Calculated properties

a mean-field microkinetic model on RPBE//rev-vdW-DF2 (worse than guessing on published processes) predicts that thermal ALD of Rh on Rh(111) from RhCp(CO)2, then O2, then H2 (doses: 10 Pa for 2 s then 100 Pa for 10 s then 100 Pa for 10 s, with 5 s purges) (remark: this model missed its lab check; the model has no sink for the precursor's carbon, so any that stays limits growth; self-limited growth; the outcome rests on a by-product's vapour pressure, which is very unsure) has a net Rh growth per cycle (400 °C) of 1.4 atoms/nm².
a mean-field microkinetic model on r2SCAN+rVV10//rev-vdW-DF2 (worse than guessing on published processes) gives thermal ALD of RhSi on silicon-terminated RhSi(011) (MnP structure type, b < a < c) with Rh(CH2CHCH2)(CO)2 as the precursor followed by the co-reactants SiH4 and then H2 (doses: 10 Pa for 2 s then 100 Pa for 10 s then 100 Pa for 10 s, with 5 s purges) (remark: this model missed its lab check; growth from the precursor alone may be false; the model has no sink for the precursor's carbon, so any that stays limits growth; unlimited, CVD-like growth from an endless supply of gas, with solid C favoured; the amount may depend on the film's assumed reach) a net Rh growth per cycle (400 °C) of 16 atoms/nm² and a net Si growth per cycle (400 °C) of 22 atoms/nm².